DFT results

According to Stillinger-Weber (force field), Hg2SSe in P63mc (remark: without LO-TO splitting) has a top zone-centre optical mode of 339 1/cm. At the revPBE level, a neutral As vacancy defect (site 4 of 5) in Al3As5In2 in #8 (30-atom simulation cell) (remark: doubtful) shows a net spin magnetic moment per cell of 0.001 Bohr magnetons and a maximum atom-resolved spin moment of 0.000 Bohr magnetons. At the GGA-PBEsol level, the (001) surface of tetragonal Si2W (11.7 Å slab) shows an electron work function of 4.53 eV. Experiment gives Si2W (I4/mmm) a work function of 4.7 eV (approximate mid-value of reported values). According to PBEsol+D3(BJ), a neutral In-on-Al antisite (site 2 of 3) in In2GaAl3N6 in P3m1 (36-atom cell, from the pure elements) (remark: doubtful: it includes the strain energy of another functional's geometry) has a formation energy E_f of 2.29 eV.